{"compound": "parallel-plate capacitor of wurtzite-type Al0.67Sc0.33N(0001) with both Mo(110) plates grounded", "system": "8 cation planes thick, ordered alloy with zigzag chains of the rarer cation, bcc Mo strained to fit the film, abrupt single-domain model, with Sc in place of all the outermost cations at its top interface", "method": "r2SCAN+rVV10", "remark": "not checked against measurements; carriers spilled into the film in r2SCAN+rVV10, so barriers and fields reflect a pinned band edge, not the interface", "difference between the polarities in the two interfaces' mean electron barrier (polarized up minus down) [eV]": 1.08, "voltage on the top electrode that makes both polarities equally stable (to first order) [V]": -0.01}
{"compound": "MFM capacitor at V = 0 (film: Pca21 Hf0.5Zr0.5O2 (001), both electrodes: Mo (110))", "system": "8 cation planes thick, ordered alloy, bcc Mo strained to fit the film, single domain, polarization counted from cubic fluorite, with Ge in place of all the outermost cations at its top interface", "method": "r2SCAN+rVV10", "remark": "not checked against measurements; an interface reacted", "difference between the polarities in the two interfaces' mean electron barrier (polarized up minus down) [eV]": -0.81, "energy difference between the polarities (polarized up minus down) [J/m²]": -0.29, "voltage on the top electrode that makes both polarities equally stable (to first order) [V]": 0.34}
{"compound": "parallel-plate capacitor of wurtzite-type AlN(0001) with both Pt(111) plates grounded", "system": "8 cation planes thick, fcc Pt strained to fit the film, abrupt single-domain model, with 1/3 N added for each outermost cation at its top interface", "method": "TASK on r2SCAN+rVV10 geometries", "remark": "not checked against measurements; an electrode reconstructed", "difference between the polarities in the two interfaces' mean electron barrier (polarized up minus down) [eV]": 0.20}
{"compound": "capacitor at V = 0 (film: wurtzite Al0.67Sc0.33N (0001), both electrodes: TiN (111) with Ti termination)", "system": "8 cation planes thick, ordered alloy with zigzag chains of the rarer cation, rock-salt TiN strained to fit the film, single domain, with 1/3 O added for each outermost cation at its top interface", "method": "RPBE on r2SCAN+rVV10 geometries", "remark": "not checked against measurements; the electrode is strained by up to 5.6%; an interface reacted; sensitive to spin; carriers spilled into the film in r2SCAN+rVV10, so barriers and fields reflect a pinned band edge, not the interface", "difference between the polarities in the two interfaces' mean electron barrier (polarized up minus down) [eV]": 0.28}
{"compound": "a shorted capacitor of polar (Pca21) ZrO2 (001) between Mo(110) electrodes", "system": "8 cation planes thick, bcc Mo strained to fit the film, abrupt single-domain model, polarization counted from cubic fluorite, with 1/2 O removed and 1/2 F added for each outermost cation at its top interface", "method": "r2SCAN+rVV10", "remark": "not checked against measurements", "difference between the polarities in the two interfaces' mean electron barrier (polarized up minus down) [eV]": 0.14, "energy difference between the polarities (polarized up minus down) [J/m²]": -0.16, "voltage on the top electrode that makes both polarities equally stable (to first order) [V]": 0.14}
{"compound": "polar orthorhombic Hf0.5Zr0.5O2(111) thin film (space group Pca2_1) with rhodium (111) top and bottom electrodes shorted together", "system": "6 cation planes thick, ordered alloy, fcc Rh strained to fit the film, abrupt single-domain model, polarization counted from cubic fluorite, with 1/2 N added for each outermost cation at its top interface", "method": "r2SCAN+rVV10", "remark": "not checked against measurements", "difference between the polarities in the two interfaces' mean electron barrier (polarized up minus down) [eV]": -0.19, "energy difference between the polarities (polarized up minus down) [J/m²]": -0.27, "voltage on the top electrode that makes both polarities equally stable (to first order) [V]": 0.44}
{"compound": "short-circuited Ru/wz-Al0.67Sc0.33N/Ru heterostructure with all layers (0001)-oriented", "system": "8 cation planes thick, ordered alloy with zigzag chains of the rarer cation, hcp Ru strained to fit the film, abrupt single-domain model, with 1/3 N removed for each outermost cation at its top interface", "method": "TASK on r2SCAN+rVV10 geometries", "remark": "not checked against measurements", "difference between the polarities in the two interfaces' mean electron barrier (polarized up minus down) [eV]": -0.45}